Computed values

* Hf2SnS3Se3 (Cm), 2D form, thickness 1 layer: PBE+D3(BJ) cleavage energy E_cl 0.37 J m⁻²
* spinel Sn3N4, neutral interstitial nitrogen, 28-atom cell, Sn-rich growth conditions: GGA-PBE (remark: doubtful: it includes the strain energy of another functional's geometry) formation energy E_f 3.55 eV